Computed values

Calculations on TiTaH4 (P4/mmm) with DFT-r2SCAN yield a density of 8.74 g/cc, an energy above the lowest-energy combination of other phases of 3 meV/atom, a cohesive energy (E_coh) of 4.01 eV atom⁻¹ and a N(EF) of 0.32 per eV per atom.
Calculations on SrGa2Sn4 (Cm) with DFT-HSE06 yield a density of 5.58 g/cc and an energy above the lowest-energy combination of other phases of 31 meV/atom.
With r2SCAN+rVV10, we obtain for SrGeSeS (P21) a density of 4.43 g/cc, an energy above the lowest-energy combination of other phases of 40 meV/atom and a cohesive energy (E_coh) of 4.30 eV atom⁻¹.
Calculations on AuInO2 (I-42d) with DFT-PBEsol yield a density of 8.86 g/cc and a N(EF) of 0.21 per eV per atom.
With r2SCAN+rVV10, we obtain for Ba2Ge3Te (No. 11) a density of 4.64 g/cc, a cohesive energy (E_coh) of 3.98 eV atom⁻¹ and a N(EF) of 0.306 per eV per atom.
Calculations on LuZnIn2 (P4/mmm) with DFT-PBEsol yield a density of 9.38 g/cc and a N(EF) of 0.30 per eV per atom.
Calculations on LiBrO3·H2O (P1) with rev-vdW-DF2 yield a density of 2.78 g/cc.
With DFT-r2SCAN, we obtain for Mo3MgSeS3 (No. 1) a density of 5.46 g/cc, an energy above the lowest-energy combination of other phases of 16 meV/atom and a cohesive energy (E_coh) of 4.69 eV atom⁻¹.
Calculations on InKCl3 (No. 148) with r2SCAN+rVV10 yield a density of 2.79 g/cc, an energy above the lowest-energy combination of other phases of 131 meV/atom and a cohesive energy (E_coh) of 3.13 eV atom⁻¹.
With r2SCAN+rVV10, we obtain for TiHg2Te4 (No. 82) a density of 6.83 g/cc, an energy above the lowest-energy combination of other phases of 143 meV/atom and a cohesive energy (E_coh) of 2.65 eV atom⁻¹.
Calculations on anhydrite III (CaSO4) (No. 180) with DFT-r2SCAN yield a density of 2.55 g/cc, an energy above the lowest-energy combination of other phases of 13 meV/atom and a cohesive energy (E_coh) of 5.11 eV atom⁻¹. In experiments on it, the density is 2.61 g/cm³ (γ). In experiments on CaSO4 (Cmcm), the cohesive energy is 2887.8 kJ/mol, or 4.9883 eV per atom (298 K, enthalpy of atomisation at 298.15 K).
Calculations on HgVO3 (C2/m) with r2SCAN+rVV10 yield a density of 6.57 g/cc, an energy above the lowest-energy combination of other phases of 19 meV/atom and a cohesive energy (E_coh) of 4.74 eV atom⁻¹.